Task: estimate the r²SCAN result for As(Ge)-Si(Ge) in germanium (Ge) (exp. lattice, q = +1, C3v).
Answer: ⟨d(Si–Ge)⟩ (defect Si, 3 neighbors, 64-site cell, 1 k-point) 2.412 Å and net spin magnetic moment 0 μB